DFT results

crystal	symmetry	functional	calculated mismatch between the optical gap and 3.9 eV [eV]
monoclinic vanadyl phosphate	C2	derived from G0W0 with the Bethe-Salpeter equation (from r2SCAN)	1.26
cubic perovskite cesium calcium hydride	-	derived from G0W0 with the Bethe-Salpeter equation (from r2SCAN)	1.39
rhombohedral Ba4S3Cl2	R-3m	derived from G0W0 with the Bethe-Salpeter equation (from r2SCAN)	0.03
orthorhombic Li3AlP2	Ibam	derived from G0W0 with the Wannier-Mott model (from r2SCAN)	1.33